* MgCd2ZnTe4 (C2), I substituting for Te (site 1 of 5), 1 in 16: HSE06 calculated maximum gap around the Fermi energy 1.861 eV, calculated occupied-unoccupied gap 0.000 eV